Calculated properties

| compound | symmetry | case | theory | result |
|---|---|---|---|---|
| HgMg2 | P6_222 | (22-43) face | r²SCAN | E_vac − EF 3.79 eV |
| NiTc6Mo | P-6m2 | - | GGA-PBEsol | density ρ 11.20 g/cc; energy above the convex hull of competing phases 101 meV per atom; density of states at the Fermi level 1.01 per eV per atom |
| Ta3Sc2DyN6 | P6_3/mcm | (11-20) face | r²SCAN | surface energy per unit area 2.26 J m-2 |
| Zn14Cu3Ca2 | R-3m | spin-orbit: if heavy | r²SCAN | r2SCAN square-wire resistivity ρ (w = 8 nm, T = 300 K, any SOC correction included) 30.8 micro-ohm cm |
| V2TiO3 | P-3m1 | - | HSE | computed Eg 1.02 eV |
| Rb2SnCl2F2 | Pnma | (010) surface | r2SCAN+rVV10 | ionization energy 5.44 eV |
| Sr3GeN2 | P4/mbm | (0 0 1) face | r²SCAN | E_vac − EF 2.15 eV |
| Zr2B2N | P-6m2 | - | r²SCAN | atomic volume 11.0 Å3/atom |